Calculated properties

With LAK with a full core hole on r²SCAN geometries, we obtain for an O atom (neighbours Ga at 1.84 Å (which has 4 O), Ga at 1.84 Å (4 O), Zn at 1.93 Å (4 O)) in InGaZnO4 (amorphous, low density, 5.53 g/cm³) (defect-free, melt-quenched sample 3, broadened by 1 eV, energy scale aligned to the experimental peak of ZnO) (remark: such values missed their lab check; a learned potential made the glass) a leading-edge position of the O K-edge XAS at σ_abs = 0.25 Mb of 532.35 eV, an O K-edge absorption centroid position in the 528–548 eV window of 538.82 eV, a X-ray absorption peak energy Ep (O K edge, 1st of 4 peaks) of 535.6 eV, a hν at the 2nd of 4 O K-edge absorption maxima of 538.1 eV, an O K-edge XANES peak position (peak 3 of 4) of 541.8 eV and an O K-edge XAS peak position (4th of 4 peaks) of 545.7 eV.